Compound; System; Functional; Minimum O(molecule)–Cu(surface) distance [Å]; sum of the Bader net atomic charges over the adsorbed molecule [e]
bare Cu(111); ethanol adsorbed, 0.88 nm² cell; r²SCAN+rVV10; 2.19; 0.00